Computed values

We ran B3LYP-D4/C-PCM with 12 explicit outer waters on the water-solvated [AuI(H2O)] complex (singlet state, linear geometry) and found that its average Au–I bond length is 2.579 Å, its average Au–OH₂ bond length is 2.128 Å, its n_HB donated to outer-shell waters is 2 and its number of H-bonds accepted by the solute from the outer waters is 1. When an In atom (bonded to 6 O; 3.98 Å from the defect) at an O vacancy holding one H (charge +1; as H on metal; the missing O was bonded to 2 In and 2 Ga; nearest metals Ga at 2.0 Å, In at 2.1 Å, Ga at 2.3 Å, In at 2.7 Å and Ga at 3.3 Å) in amorphous In-Ga-O with In:Ga = 3:1 is calculated with DFT (r2SCAN) (remark: such values missed their lab check, which had only other elements; a learned potential made the glass), the C_Q(¹¹⁵In) is 160 MHz and the η (EFG) is 0.34.